Simulation summary

a single Ir adatom at a close-packed step of W(110) by r²SCAN+rVV10 (remark: this method missed its lab check on metal adatoms; the slab's magnetism may be an artefact) → adsorption energy of the adatom attached to the step from the lower terrace, free-atom reference (negative = bound) -8.007 eV
isolated Ta(ads) at step B (triangular microfacet) of Cu(111) by r²SCAN+rVV10 (remark: this method missed its lab check on metal adatoms; the adatom is metastable, as it's lower once it enters or rearranges the surface; functionals disagree on its spin) → adsorption energy of the adatom attached to the step from the lower terrace, free-atom reference (negative = bound) -5.497 eV